DFT results

formula, system, functional, remark, result
F_O in a-InGaZnO4, "charge +1, as a fluoride ion, with F bonded to Ga at 1.91 Å, Zn at 2.29 Å, In at 2.50 Å", DFT (r2SCAN), a learned potential made the glass, "highest defect-mode frequency in the harmonic, fixed-host approximation 390 cm-1; q_Bader of that F -0.81 e"
a-InGaZnO (In:Ga:Zn = 10:1:1) with one O atom replaced by F, "q = +1, μ_3-fluoride, In–F = 2.15, 2.26, 2.50 Å", DFT (r2SCAN), a learned potential made the glass, "highest defect-mode frequency in the harmonic, fixed-host approximation 375 cm-1; q_Bader of that F -0.79 e"
O at an interstitial site in amorphous In-Ga oxide (In:Ga = 2:1 at. ratio), "charge -2, as an oxide ion, with O bonded to Ga at 1.95 Å, In at 2.17 Å, In at 2.48 Å, In at 2.51 Å", DFT (r2SCAN), a learned potential made the glass, "highest defect-mode frequency in the harmonic, fixed-host approximation 509 cm-1; q_Bader of that O -1.30 e"
Cl on O's site in amorphous In-Zn oxide (In:Zn = 1:5), "charge -1, as a chloride ion, with two electrons trapped near it, with Cl bonded to Zn at 2.48 Å, Zn at 2.54 Å, Zn at 2.77 Å, In at 3.00 Å", DFT (r2SCAN), "a learned potential made the glass; the ion has left its site, so it's more like an interstitial near a neutral vacancy; in a larger cell the conduction band may take its electrons", "highest defect-mode frequency in the harmonic, fixed-host approximation 199 cm-1; q_Bader of that Cl -0.71 e"
F at an interstitial site in amorphous Ga-Zn oxide (Ga:Zn = 1:2 at. ratio), "q = -1, μ_3-fluoride, Zn–F = 2.04, 2.11, 2.14 Å", DFT (r2SCAN), a learned potential made the glass, "highest defect-mode frequency in the harmonic, fixed-host approximation 328 cm-1; q_Bader of that F -0.80 e"
O at an interstitial site in amorphous In-Ga-Zn oxide (In:Ga:Zn = 4:1:1 at. ratio), "charge -2, as an oxide ion, with O bonded to Ga at 1.99 Å, Zn at 2.04 Å, In at 2.14 Å, Ga at 2.14 Å", DFT (r2SCAN), a learned potential made the glass, "highest defect-mode frequency in the harmonic, fixed-host approximation 514 cm-1; q_Bader of that O -1.31 e"
chlorine incorporated in place of oxygen in an amorphous Ga-Zn-O network (Ga-to-Zn ratio of 1 to 1), "charge -1, as a chloride ion, with two electrons trapped near it, with Cl bonded to Ga at 2.41 Å, Zn at 2.48 Å, Zn at 2.51 Å", DFT (r2SCAN), a learned potential made the glass, "highest defect-mode frequency in the harmonic, fixed-host approximation 253 cm-1; q_Bader of that Cl -0.69 e"
F at an interstitial site in amorphous In-Zn oxide (In:Zn = 2:1 at. ratio), "q = -1, μ_3-fluoride, Zn–F = 2.07, 2.08, 2.24 Å", DFT (r2SCAN), a learned potential made the glass, "highest defect-mode frequency in the harmonic, fixed-host approximation 309 cm-1; q_Bader of that F -0.81 e"